First-principles data

HSE06 on r2SCAN geometries predicts that the antiphase boundary with (110) as its boundary plane in InAs (indium arsenide) [F-43m] (after sliding sideways from the ideal structure, under 3% tensile strain along the plane's normal, counting the work against that constant stress, repeated every 31 Å) (remark: not checked against measurements; the cell has little or no gap) has a calculated band gap without the fault of 0.127 eV.